r²SCAN predicts that Cu3 Li5 O6 [P1, No. 1] has an electron effective mass at 8° from [1−11] of 0.65 mₑ, an electron effective mass at 19° from [1−1−1] of 5.1 mₑ and an electron effective mass at 20° from [11−1] of 13 mₑ.
r2SCAN+rVV10 gives C10H10N4O3 [C2, No. 5] an electron effective mass along b of 5.8 mₑ and an electron effective mass along [100] of 6.6 mₑ.
r2SCAN+rVV10 gives Ba3 Bi2 Pt1 Sr1 [Immm, No. 71] an electron effective mass along [100] of 0.51 mₑ, an electron effective mass along b of 0.51 mₑ and an electron mass parallel to the c-axis of 1.8 mₑ.
r²SCAN gives Ag1 F6 Pb1 Sc1 [P-31c, No. 163] a me* (∥ ab) of 0.76 mₑ and an electron mass parallel to the c-axis of 0.93 mₑ.
r²SCAN gives Ca5AgO6 [C2/m] an electron effective mass along b of 49 mₑ.
r²SCAN gives Bi3 Cl2 K1 O4 [Amm2, No. 38] an electron effective mass along [100] of 0.40 mₑ, an electron effective mass along b of 0.41 mₑ and an electron mass parallel to the c-axis of 21 mₑ.
r2SCAN+U predicts that O6 Ta2 V1 [C2/m, No. 12] has an electron effective mass along b of 0.64 mₑ, an effective electron mass along a* of 2.3 mₑ and an electron mass parallel to the c-axis of 6.3 mₑ.
r²SCAN gives Al3 B4 Nd1 O12 [R32, No. 155] a me* (∥ ab) of 6.5 mₑ and an electron mass parallel to the c-axis of 1.4 mₑ.
r2SCAN+rVV10 predicts that C13H13NO2 [Cc] has an electron effective mass at 4° from the normal to the bc plane of 3.8 mₑ and an electron effective mass me* at 4° from c of 34 mₑ.
r²SCAN gives La2 Na3 S6 Ti1 [C2/m, No. 12] an electron effective mass along a direction 15° from [100] of 2.1 mₑ, an electron mass 15° off the ab-plane normal of 3.1 mₑ and an electron effective mass along b of 4.5 mₑ.
r²SCAN predicts that H12 Ra3 Rh2 [P-3m1, No. 164] has a me* (∥ ab) of 1.3 mₑ and an electron mass parallel to the c-axis of 0.84 mₑ.
r²SCAN predicts that Bi1 F6 Fr1 [R-3, No. 148] has a me* (∥ ab) of 1.1 mₑ and an electron mass parallel to the c-axis of 1.6 mₑ.